Crystal & Symmetry & Case & Method & Ionization potential (IP) [eV] \\
\hline
monoclinic CdZn$_3$Se$_2$Te$_2$ & Cm & (010) facet, thickness t = 8.4 Å & DFT-r2SCAN & 5.81 \\
trigonal Pb$_2$SnSTe$_2$ & P3m1 & (11$\bar{2}$0) facet, thickness t = 6.6 Å & DFT-r2SCAN & 4.67 \\
monoclinic Ga$_2$AlNAs$_2$ & Cm & (010) facet, thickness t = 7.5 Å & HISS & 5.89 \\
monoclinic NbVO$_5$ & P2$_1$/m & (010) facet, thickness t = 9.2 Å & OFR2 & 6.48 \\